First-principles data

formula	system	method	remark	ΔBE(Ga 2p) relative to the Ga mean in the defect-free film [eV]
InGaZnO4 (amorphous, quench rate = 270 K/ps)	Ga atom (neighbours O at 1.83, 1.86 and 1.93 Å; H at 1.59 Å; nearest metal Ga at 3.12 Å; 1.59 Å from the defect) at an O vacancy holding one H (charge +1; as H on metal; the missing O was bonded to 2 In, 1 Ga and 1 Zn; nearest metals Ga at 1.8 Å, Zn at 2.2 Å, In at 2.6 Å, In at 2.8 Å and Ga at 3.3 Å)	HSE06 ΔSCF on r²SCAN geometries	not checked against measurements; a learned potential made the glass; without the cell's charged background, about 0.2 eV higher per unit of positive charge	0.19